Q: What does a collision-limit estimate on r²SCAN-D4//PBE0-D3(BJ) give for the gas-phase reaction NbO(OEt)3 → NbO(OEt)2 + OEt (remark: not checked against measurements)?
A: The log₁₀ of the upper-bound high-pressure-limit rate coefficient in s⁻¹ at 200 °C is -27.9, the log₁₀ of the upper-bound high-pressure-limit rate coefficient in s⁻¹ at 300 °C is -19.6 and the log₁₀ of the upper-bound high-pressure-limit rate coefficient in s⁻¹ at 400 °C is -13.7.

Task: estimate the PBEsol ΔSCF on r²SCAN+rVV10 geometries result for a C atom (bonded to 3 H and C; one of 2 alike) of intact adsorbed AlMe2(OiPr) on bare Rh(111) surface (coverage 1.01 per nm²) (remark: its lab check passed, but had no case like this; partly dissociated, with a bond stretched by over 18%; at best metastable, as a reacted form is lower).
Answer: C 1s XPS peak position on a Fermi-referenced binding-energy scale calibrated with one measured line 284.21 eV

Q: What does r2SCAN give for a Ga atom (neighbours O at 1.82, 1.89 and 1.93 Å; H at 1.56 Å; nearest metal Ga at 2.88 Å; 1.56 Å from the defect) at an O vacancy holding one H (charge +1; as H on metal; the missing O was bonded to 2 In and 2 Ga; nearest metals In at 2.2 Å, Ga at 2.4 Å, Ga at 2.4 Å, In at 2.8 Å and Ga at 3.4 Å) in amorphous In-Ga oxide (In:Ga = 1:1) (remark: such values missed their lab check; a learned potential made the glass)?
A: The ⁷¹Ga QCC (C_Q) is 26.1 MHz and the electric field gradient asymmetry parameter is 0.86.

Q: What does rev-vdW-DF2 give for the sublimation 1/2 Zn2(C7H12NS2)4(s) → ZnC14H24N2S4(g) (C7H12NS2 has SMILES S=C([S-])N1CCCCCC1) (molecular crystal, space group P21/c, 2 formula units per primitive cell) (remark: this method missed its lab check on differences between like compounds; this functional's sublimation energies depend on the pseudopotentials)?
A: The magnitude of the static lattice energy (vibrations neglected) is 183.9 kJ mol⁻¹ and the molar enthalpy of sublimation at T = 298 K, taken as the electronic sublimation energy minus 2RT is 179.0 kJ mol⁻¹.

Task: estimate the transition-state theory on r²SCAN+rVV10 result for the reaction Si-Si + HCl → Si-Cl + H-Si of one molecule with one Si-Si bond in hydrogenated amorphous silicon carbide (SiC:H) with 42% H (modelled as Si40C44H60) (at one 2.4 Å bond picked as typical, with the attacked Si bonded to 1 H, 1 C and 2 Si, and the leaving Si to 3 C and 1 Si at angles of 89°, 111° and 119° to the bond) (remark: not checked against measurements; the glass is a bond-switching model; other bonds change too; the highest of 2 saddles; no tunnelling or back reaction).
Answer: log10 of the attempt frequency in s⁻¹ at 25 °C, including the zero-point energy factor 12.2, log10 of the rate constant in s⁻¹ from the pre-reaction complex at 400 °C 0.8, log₁₀ k$_{eff}$ (effective rate per bond in s⁻¹, equilibrium with 1 bar gas, 400 °C) -5.3, log10 of the attempt frequency in s⁻¹ at 400 °C, including the zero-point energy factor 12.2, log10 of the rate constant in s⁻¹ from the pre-reaction complex at 900 °C 5.7 and log₁₀ k$_{eff}$ (effective rate per bond in s⁻¹, equilibrium with 1 bar gas, 900 °C) -0.9

Q: What does PBEsol give for the RP-type layered perovskite Ca$_{3}$Zr$_{2}$O$_{7}$ (stress-free, space group Cmc21, the ideal Ruddlesden-Popper cell's axes a ≤ b, single domain at 0 K and fixed strain) (remark: not checked against measurements)?
A: The dielectric constant along b between fields of ±1 MV/cm is 27.1, the induced polarization along b at 1 MV/cm (stiffer sense) is 2.29 μC/cm², the energy storage density at 1 MV/cm along b, in the stiffer direction is 1.14 J/cm³, the change in polarization on applying 1 MV/cm along the softer of the ±b directions is 2.33 μC/cm² and the stored energy density at 1 MV/cm along the b axis for the softer field polarity is 1.16 J/cm³.

Q: What does r²SCAN+rVV10 give for single Ni atom on freestanding pristine monolayer 1H-MoTe$_{2}$ (where it lands, in a periodic sheet of 63 atoms)?
A: The highest occupied molecular orbital (HOMO) energy with respect to the vacuum on the atom's side of the sheet is -5.00 eV and the LUMO energy referenced to vacuum at the atom-bearing face is -4.01 eV.

Q: What does r²SCAN+rVV10 give for the band of the rock of CH3 bonded to C (mixed with the C-C stretch of CH2 bonded to C and Si; C-C stretch of CH3 bonded to C; the 2nd highest in wavenumber of 3 such; one mode per cell) at the reacting site after the step Si-H* + Si(nPr)Cl3 → Si-Si(nPr)Cl2* + HCl on dimerized Si(100) slab (2×1 reconstruction, one terminal H per dimer atom) (1.2 nm² cell) (remark: the product may have lower forms)?
A: The harmonic frequency is 907 cm^-1 and the harmonic frequency of the deuterated isotopologue (D replacing H) is 718 cm^-1.

Q: What does r²SCAN+rVV10 on rescaled rev-vdW-DF2 geometries give for I-doped Pd(111) (one substitutional dopant, site 2.3 Å below the surface) (remark: the same calculation in rev-vdW-DF2 missed its lab check on pure metals)?
A: The substitution energy of I for Pd (I referenced to gas-phase HI minus ½ H$_{2}$, Pd to solid Pd) is 0.29 eV and the energy of segregation from the corresponding site 4.5 Å deep to this site (negative if favorable) is -0.11 eV.

Task: estimate the r2SCAN result for a free-standing (110) slab, 0.38 nm thick, of CoSi$_{2}$ [Fm$\bar{3}$m] (2 atomic layers, 300 K, current along [1-10]) (remark: not checked against measurements).
Answer: Sharvin conductance per unit width 4.05 G₀/nm, Sharvin conductance per unit area 0.835 ×10¹⁵ S/m², specific ballistic conductance (G/A) divided by its bulk value 1.04 and electrical conductivity normalized to the bulk value for the same constant relaxation time 0.688

Task: estimate the scalar-relativistic r²SCAN result for an isolated pair of neutral Ni and Se atoms (lowest electronic state found, spin-unrestricted).
Answer: N↑ − N↓ at 1.2 Å separation 2, N↑ − N↓ at 1.3 Å separation 2, N↑ − N↓ at 1.4 Å separation 2, N↑ − N↓ at 1.5 Å separation 2, N↑ − N↓ at 1.6 Å separation 2 and N↑ − N↓ at 1.8 Å separation 2

Q: What does r²SCAN+rVV10 give for the etch step (*NH)2(*O)Si(OH) + HF(g) → (*NH)2SiF(OH) + *OH (HF breaking the Si-O back bond, with a neighbouring group of the surface as the proton's relay) on a-Si$_{2}$N$_{2}$O (1.7 NH$_{2}$ nm⁻², 3.4 OH nm⁻², 3.4 NH nm⁻²) (at the Si that starts bonded to O at 1.62, O at 1.66, N at 1.70 and N at 1.73 Å, whose 1.66 Å bond breaks, 1.18 nm² cell) (remark: not checked against measurements; one patch of a glass that a learned potential made; one site of one small amorphous model; the surface is metastable, as it has a lower form)?
A: The energy change on adsorption of the intact reactant (negative if bound) is -0.52 eV and the product energy relative to the separated reactants at the best site found is -0.85 eV.

Q: What does r²SCAN+rVV10 give for a single Cu adatom at an Ta-substituted B-type step of Cu(111), with every second edge atom replaced by Ta (remark: the adatom is metastable, as it's lower once it enters or rearranges the surface; the added element's arrangement is assumed)?
A: The energy at the lower step edge relative to the terrace is -0.935 eV.

Task: estimate the ωB97X-D3(BJ) result for gaseous TiClBr⁺ (doublet, cation of: bromochlorotitanium).
Answer: vibrational zero-point energy 0.063 eV

Q: What does ωB97M-V//ωB97X-D3(BJ) give for the gas-phase dissociative electron attachment e⁻ + HfCl2(NMe2)2 → HfCl2(NMe2)⁻ + NMe2 (remark: not checked against measurements)?
A: The minimum energy thermochemically required for the reaction at 0 K is 3.30 eV.

Q: What does HSE06 on r²SCAN+rVV10 geometries give for w-AlN:Lu with Lu at 16.7% of cation sites ((0001) film at +3% biaxial strain, one quasi-random Al40Lu8N48 cell) (remark: this method missed its lab check)?
A: The calculated energy gap (counting any defect levels) is 4.37 eV.

Q: What does LAK give for NbInS$_{2}$ [P$\bar{6}$m2] (r2SCAN structure)?
A: The product of bulk resistivity and electron mean free path for current along a, with constant mean free path is 21.2 ×10⁻¹⁶ Ω m², the ρ₀λ product along c (constant mean free path approximation) is 41.5 ×10⁻¹⁶ Ω m² and the ρ×λ figure of merit (constant mean free path, from the isotropic average of the conductivity tensor) is 25.4 ×10⁻¹⁶ Ω m².

Task: estimate the B2GP-PLYP-D3(BJ)//ωB97X-D3(BJ) result for the gas-phase dissociation Ga(OEt)2 → Ga(OEt) + OEt (remark: not checked against measurements; a structure keeps a stray imaginary mode).
Answer: bond dissociation energy at 0 K 1.58 eV

Q: What does r2SCAN give for polar orthorhombic (Pca21) ZrO2 with Al on 3.12% of the cation sites and Ta on 3.12% of the cation sites (stress-free, one quasi-random Zr30AlTaO64 cell, uniform polarization reversal through the tetragonal structure) (remark: the same calculation in r2SCAN+rVV10 missed its lab check; real films switch at far lower fields)?
A: The intrinsic coercive field from the maximum slope of the switching path, forward is 6.9 MV/cm and the backward intrinsic coercive field (maximum-slope estimate from the switching path) is 8.9 MV/cm.

Q: What does LDA on r²SCAN+rVV10 geometries give for a short-circuited VN(111)/Hf$_{0.5}$Zr$_{0.5}$O$_{2}$(111)/VN(111) capacitor with a ferroelectric Pca2_1 film and V-terminated electrodes (6 cation planes thick, ordered alloy, rock-salt VN strained to fit the film, abrupt single-domain model, polarization counted from cubic fluorite) (remark: the same calculation in HSE06 missed its lab check; the electrode is strained by up to 6.9%; an electrode reconstructed)?
A: The n-type Schottky barrier with polarisation pointing away from the interface is 0.88 eV, the φ$_{Bn}$ at the interface where P points from the film into the electrode is 0.78 eV, the hole SBH at the interface on the tail side of the polarization vector is 3.11 eV and the hole SBH at the interface on the head side of the polarization vector is 3.21 eV.

Q: What does r²SCAN-D4//PBE0-D3(BJ) give for the gas-phase reaction Mo(thd)3 → Mo(thd)2 + thd (thd: 2,2,6,6-tetramethyl-3,5-heptanedionato) (remark: not checked against measurements)?
A: The bond dissociation energy at 298 K (as an enthalpy) is 427.7 kJ mol⁻¹.

Q: What does r2SCAN give for a Zn atom (bonded to 3 O; 3.97 Å from the defect) at an O vacancy holding one H (charge +1; as H on metal; the missing O was bonded to 2 Ga and 1 Zn; nearest metals Zn at 2.0 Å, Ga at 2.5 Å, Ga at 3.3 Å, In at 3.6 Å and In at 3.7 Å) in amorphous InGaZnO4 of low density (4.75 g/cm³) (remark: not checked against measurements; a learned potential made the glass; includes a lasting rearrangement of the glass; without the cell's charged background, about 0.2 eV higher per unit of positive charge; with the core hole its sign may differ)?
A: The initial-state zinc 1s core-electron binding energy minus its mean value in the film without defects is 0.48 eV and the ΔE$_{B}$(Zn 1s, initial state) with respect to the same site in the defect-free cell is 0.05 eV.

Q: What does ωB97M-V//ωB97X-D3(BJ) give for gas-phase ligand exchange between SnCl$_{4}$ and Al(CH$_{3}$)$_{3}$ to form Sn(CH$_{3}$)Cl$_{3}$ and Al(CH$_{3}$)$_{2}$Cl (remark: not checked against measurements)?
A: The molar reaction enthalpy Δ$_{r}$H at T = 298 K is -105.7 kJ mol⁻¹, the Gibbs free energy of the products relative to the reactants at 100 °C and 1 bar is -112.8 kJ mol⁻¹, the Gibbs free energy of the products relative to the reactants at 200 °C and 1 bar is -114.7 kJ mol⁻¹, the Gibbs free energy of the products relative to the reactants at 300 °C and 1 bar is -116.7 kJ mol⁻¹ and the Gibbs free energy of the products relative to the reactants at 400 °C and 1 bar is -118.6 kJ mol⁻¹.

Task: estimate the r²SCAN ΔSCF on HSE06 geometries result for an Al atom (bonded to 5 O at 1.82 to 1.97 Å; 4.7 Å into the amorphous Al2O3 from the interface) in a stack of all-amorphous Al$_{2}$O$_{3}$-on-InGa$_{3}$Zn$_{2}$O$_{8}$ stack (remark: atoms' shifts narrowly missed their lab check; one small model of the interface; the frozen core made Al's shifts 12% off in test molecules).
Answer: Al 2p BE shift (reference: mean peak position inside the amorphous Al$_{2}$O$_{3}$ film) -0.23 eV